Calculated properties

Q: What does r²SCAN give for Zr2Ru5InSi2 in P4/mbm?
A: The electrons per atom (filled shells, Zr 4d) is 2.8, the band centre from the Fermi level (filled shells, Zr 4d) is -2.48 eV, the electrons per atom (filled shells, Ru 4d) is 7.5, the band centre from the Fermi level (filled shells, Ru 4d) is -2.48 eV, the electrons per atom (filled shells, In 5s) is 1.0 and the band centre from the Fermi level (filled shells, In 5s) is -6.41 eV.

Task: estimate the r²SCAN result for TaCoNiGa in F-43m.
Answer: electrons per atom (filled shells, Ga 4s) 1.1, band centre from the Fermi level (filled shells, Ga 4s) -8.28 eV, electrons per atom (filled shells, Ga 4p) 2.7 and band centre from the Fermi level (filled shells, Ga 4p) -4.23 eV

Task: estimate the r²SCAN result for YCu6O8Cl in Fm-3m.
Answer: electrons per atom (filled shells, O 2p) 5.0 and band centre from the Fermi level (filled shells, O 2p) -4.06 eV

Q: What does r²SCAN give for EuGe2O5 in C2/c?
A: The electrons per atom (filled shells, Eu 5d) is 0.8, the band centre from the Fermi level (filled shells, Eu 5d) is -6.49 eV, the electrons per atom (filled shells, Eu 4f) is 6.8, the band centre from the Fermi level (filled shells, Eu 4f) is -0.23 eV, the electrons per atom (filled shells, Ge 4s) is 0.6 and the band centre from the Fermi level (filled shells, Ge 4s) is -11.29 eV.

Task: estimate the r²SCAN result for MgTiPtZn in F-43m.
Answer: electrons per atom (filled shells, Ti 3d) 3.2, band centre from the Fermi level (filled shells, Ti 3d) -1.80 eV, electrons per atom (filled shells, Pt 5d) 9.1, band centre from the Fermi level (filled shells, Pt 5d) -3.85 eV, electrons per atom (filled shells, Zn 3d) 10 and band centre from the Fermi level (filled shells, Zn 3d) -7.55 eV

Task: estimate the r2SCAN+U result for Bi2CoTiO6 in R3.
Answer: electrons per atom (filled shells, Ti 3d) 1.9, band centre from the valence band top (filled shells, Ti 3d) -3.66 eV, electrons per atom (filled shells, O 2p) 5.0 and band centre from the valence band top (filled shells, O 2p) -3.06 eV

Task: estimate the r2SCAN+rVV10 result for CrTeI in Pmmn.
Answer: electrons per atom (filled shells, I 5p) 5.3 and band centre from the Fermi level (filled shells, I 5p) -2.64 eV

Q: What does r²SCAN give for Y3ScMg4 in P4/mmm?
A: The electrons per atom (filled shells, Y 4d) is 2.5, the band centre from the Fermi level (filled shells, Y 4d) is -1.09 eV, the electrons per atom (filled shells, Sc 3d) is 2.0 and the band centre from the Fermi level (filled shells, Sc 3d) is -0.87 eV.

Q: What does r2SCAN+rVV10 give for KTlSnBr6 in P-31c?
A: The electrons per atom (filled shells, K 3p) is 6.0, the band centre from the valence band top (filled shells, K 3p) is -12.17 eV, the electrons per atom (filled shells, Tl 6s) is 2.0, the band centre from the valence band top (filled shells, Tl 6s) is -3.44 eV, the electrons per atom (filled shells, Tl 6p) is 0.8 and the electrons per atom (filled shells, Sn 5s) is 1.2.

Task: estimate the r2SCAN+rVV10 result for RbK2Ag3P2 in R-3m.
Answer: electrons per atom (filled shells, P 3p) 4.4 and band centre from the valence band top (filled shells, P 3p) -1.56 eV

Task: estimate the r²SCAN result for SrIr4Zn8 in I4/mmm.
Answer: electrons per atom (filled shells, Ir 5d) 8.6, band centre from the Fermi level (filled shells, Ir 5d) -2.62 eV, electrons per atom (filled shells, Zn 3d) 10 and band centre from the Fermi level (filled shells, Zn 3d) -7.43 eV

Task: estimate the r²SCAN result for AgAuS3 in P21/c.
Answer: electrons per atom (filled shells, Ag 4d) 9.9, band centre from the valence band top (filled shells, Ag 4d) -3.52 eV, electrons per atom (filled shells, Au 5d) 9.6, band centre from the valence band top (filled shells, Au 5d) -3.60 eV, electrons per atom (filled shells, S 3p) 4.3 and band centre from the valence band top (filled shells, S 3p) -4.17 eV

Task: estimate the r²SCAN result for Hf3Ta3FeGa2 in P-62m.
Answer: electrons per atom (filled shells, Hf 5d) 3.1, band centre from the Fermi level (filled shells, Hf 5d) -1.85 eV, electrons per atom (filled shells, Ta 5d) 3.9, band centre from the Fermi level (filled shells, Ta 5d) -1.99 eV, electrons per atom (filled shells, Fe 3d) 6.9 and band centre from the Fermi level (filled shells, Fe 3d) -2.30 eV

Task: estimate the r2SCAN+U result for NiPt12O16 in P-1.
Answer: electrons per atom (filled shells, Ni 3d) 8.2, band centre from the Fermi level (filled shells, Ni 3d) -4.29 eV, electrons per atom (filled shells, Pt 5d) 8.1, band centre from the Fermi level (filled shells, Pt 5d) -3.41 eV, electrons per atom (filled shells, O 2p) 4.9 and band centre from the Fermi level (filled shells, O 2p) -5.09 eV

Task: estimate the r²SCAN result for Na2CeCrSe4 in P2/m.
Answer: electrons per atom (filled shells, Ce 5d) 1.9, electrons per atom (filled shells, Ce 4f) 1.2, band centre from the Fermi level (filled shells, Ce 4f) -0.53 eV, electrons per atom (filled shells, Cr 3d) 4.6, band centre from the Fermi level (filled shells, Cr 3d) -2.72 eV and electrons per atom (filled shells, Se 4p) 4.8

Q: What does r2SCAN+rVV10 give for C7H10ClN in Pca21?
A: The electrons per atom (filled shells, C 2p) is 2.9, the band centre from the valence band top (filled shells, C 2p) is -4.21 eV, the electrons per atom (filled shells, H 1s) is 0.6, the band centre from the valence band top (filled shells, H 1s) is -5.64 eV, the electrons per atom (filled shells, N 2p) is 3.9 and the band centre from the valence band top (filled shells, N 2p) is -7.68 eV.

Task: estimate the r2SCAN+rVV10 result for ZrS3 in P21/m.
Answer: electrons per atom (filled shells, Zr 4d) 2.7, electrons per atom (filled shells, S 3p) 4.4 and band centre from the valence band top (filled shells, S 3p) -2.75 eV

Task: estimate the r²SCAN result for NaHgIn in P-6m2.
Answer: electrons per atom (filled shells, Hg 5d) 9.9, band centre from the Fermi level (filled shells, Hg 5d) -7.65 eV, electrons per atom (filled shells, In 5s) 1.5, band centre from the Fermi level (filled shells, In 5s) -5.30 eV, electrons per atom (filled shells, In 5p) 2.7 and band centre from the Fermi level (filled shells, In 5p) -2.30 eV

Task: estimate the r²SCAN result for Sc3(SeO3)4F in P63.
Answer: electrons per atom (filled shells, Sc 3d) 1.1, band centre from the valence band top (filled shells, Sc 3d) -2.98 eV, electrons per atom (filled shells, Se 4p) 2.1, band centre from the valence band top (filled shells, Se 4p) -4.45 eV, electrons per atom (filled shells, O 2p) 4.9 and band centre from the valence band top (filled shells, O 2p) -2.35 eV

Task: estimate the r²SCAN result for ZrPd12Al3 in P4/mmm.
Answer: electrons per atom (filled shells, Zr 4d) 2.8, band centre from the Fermi level (filled shells, Zr 4d) -3.05 eV, electrons per atom (filled shells, Pd 4d) 9.3, band centre from the Fermi level (filled shells, Pd 4d) -2.87 eV, electrons per atom (filled shells, Al 3p) 1.9 and band centre from the Fermi level (filled shells, Al 3p) -3.88 eV

Task: estimate the r2SCAN+rVV10 result for Ba2MgGa2As4 in C2/m.
Answer: electrons per atom (filled shells, Ba 5p) 6.0, band centre from the valence band top (filled shells, Ba 5p) -13.93 eV, electrons per atom (filled shells, Ga 4s) 1.1, band centre from the valence band top (filled shells, Ga 4s) -7.42 eV, electrons per atom (filled shells, Ga 4p) 1.9 and electrons per atom (filled shells, As 4s) 1.7

Task: estimate the r2SCAN+rVV10 result for TaWTe4 in Pmn21.
Answer: electrons per atom (filled shells, Ta 5d) 4.1, band centre from the Fermi level (filled shells, Ta 5d) -2.40 eV, electrons per atom (filled shells, W 5d) 5.1, band centre from the Fermi level (filled shells, W 5d) -2.46 eV, electrons per atom (filled shells, Te 5s) 1.8 and band centre from the Fermi level (filled shells, Te 5s) -11.36 eV

Task: estimate the r²SCAN result for La2Au4GaSn3 in P-4m2.
Answer: electrons per atom (filled shells, Sn 5p) 2.9 and band centre from the Fermi level (filled shells, Sn 5p) -3.30 eV

Task: estimate the r²SCAN result for Y2Fe4Co13 in R3m.
Answer: electrons per atom (filled shells, Y 4d) 2.4, band centre from the Fermi level (filled shells, Y 4d) -2.66 eV, electrons per atom (filled shells, Fe 3d) 6.7, band centre from the Fermi level (filled shells, Fe 3d) -3.08 eV, electrons per atom (filled shells, Co 3d) 7.8 and band centre from the Fermi level (filled shells, Co 3d) -2.75 eV